Computed values

Task: estimate the r²SCAN+SOC result for the YScPt2 (110) surface (space group #225) (7.1 Å thick layer).
Answer: surface energy σ 1.16 J/m²

Task: estimate the DFT-PBEsol result for the HfZr2Co3 (10-10) surface (space group #164) (3.8 Å thick layer).
Answer: surface energy σ 2.07 J/m²

Task: estimate the DFT-PBEsol result for the Ni2MnIn (110) surface (space group #225) (6.3 Å thick layer).
Answer: surface energy σ 1.60 J/m²

Q: What does DFT-HSE06 give for the ScBiSe3 (010) surface (space group #11) (7.9 Å thick layer)?
A: The surface energy σ is 0.45 J/m².

Q: What does HISS give for the (11-20) surface of Au3Ag2Sn3 (space group P63/mcm) (8.2 Å film) (remark: doubtful: it includes the strain energy of another functional's geometry)?
A: The surface energy σ is 0.57 J/m².

Q: What does DFT-PBEsol give for the V5Mo2 (100) surface (space group #12) (4.5 Å thick layer)?
A: The surface energy σ is 3.19 J/m².

Task: estimate the DFT-PBEsol result for the (001) surface of DyVO4 (space group I41/a) (8.3 Å film).
Answer: surface energy σ 0.70 J/m²

Q: What does DFT-PBEsol give for the (010) surface of Ga2AlBAs4 (space group Cm) (3.8 Å film)?
A: The surface energy σ is 0.56 J/m².

Task: estimate the DFT-r2SCAN result for the (010) surface of Y6Rh5Cu (space group Cmmm) (7.2 Å film).
Answer: surface energy σ 1.37 J/m²

Q: What does DFT-r2SCAN give for the Cd5ZnS2Se4 (10-10) surface (space group #157) (12.6 Å thick layer)?
A: The surface energy σ is 0.38 J/m².

Q: What does DFT-HSE06 give for the YGeBi (001) surface (space group #63) (8.3 Å thick layer) (remark: doubtful: it includes the strain energy of another functional's geometry)?
A: The surface energy σ is 0.71 J/m².

Task: estimate the DFT-PBEsol result for the ThCu2P2 (11-20) surface (space group #164) (7.9 Å thick layer).
Answer: surface energy σ 1.23 J/m²